DFT results

| Compound | Symmetry | System | Functional | Remark | Result |
|---|---|---|---|---|---|
| BaGe<sub>2</sub>As<sub>2</sub> | P4<sub>2</sub>mc, #105 | As monovacancy (V<sub>As</sub>) | r2SCAN+rVV10 with HSE06 band edges | - | (+/0) donor level above the valence band 0.05 eV; (+/0) donor level below the conduction band 0.65 eV; (0/-) acceptor level above the valence band 0.20 eV; (0/-) acceptor level below the conduction band 0.50 eV |
| Sr<sub>8</sub>PtSi<sub>2</sub>O<sub>14</sub> | C2, #5 | Pt monovacancy (V<sub>Pt</sub>) | r2SCAN with HSE06 band edges | further charges may be stable | (0/2-) transition level above the valence band 1.46 eV; (0/2-) transition level below the conduction band 2.57 eV; (2-/4-) transition level above the valence band 1.97 eV; (2-/4-) transition level below the conduction band 2.06 eV |
| yttrium oxytelluride | I4/mmm, #139 | N substitutional on O (N<sub>O</sub>) | r2SCAN with HSE06 band edges | - | (0/-) acceptor level above the valence band 0.01 eV; (0/-) acceptor level below the conduction band 1.64 eV |
| Ag2Al2TeSe3 | C2 | N on Te's site | HSE06 | - | (0/-) acceptor level above the valence band 0.09 eV; (0/-) acceptor level below the conduction band 2.10 eV |
| zinc selenogallate | P-42m, #111 | Zn monovacancy (V<sub>Zn</sub>) | HSE06 | - | (2+/+) double donor level above the valence band 0.64 eV; (2+/+) double donor level below the conduction band 1.53 eV; (+/0) donor level above the valence band 0.66 eV; (+/0) donor level below the conduction band 1.52 eV; (0/-) acceptor level above the valence band 1.13 eV; (0/-) acceptor level below the conduction band 1.04 eV |
| Sr3AlAs3 | Cmce | interstitial H | DD-RSH-CAM | - | (+/-) transition level above the valence band 1.23 eV; (+/-) transition level below the conduction band 0.50 eV |
| zinc diarsenide | P2<sub>1</sub>/c, #14 | C substitutional on As (C<sub>As</sub>), on the 4e position, fractional coordinates 0.07, 0.74, 0.89 | r2SCAN with HSE06 band edges | - | (0/-) acceptor level above the valence band 0.07 eV; (0/-) acceptor level below the conduction band 0.84 eV |
| In<sub>6</sub>TeO<sub>12</sub> | R-3, #148 | C substitutional on O (C<sub>O</sub>), Wyck. 18f, x/a = 0.03, y/b = 0.18, z/c = 0.88 | r2SCAN with HSE06 band edges | further charges may be stable | (4+/3+) transition level above the valence band 2.65 eV; (4+/3+) transition level below the conduction band 0.22 eV; (3+/2+) triple donor level above the valence band 2.75 eV; (3+/2+) triple donor level below the conduction band 0.12 eV; (2+/+) double donor level above the valence band 2.81 eV; (2+/+) double donor level below the conduction band 0.06 eV |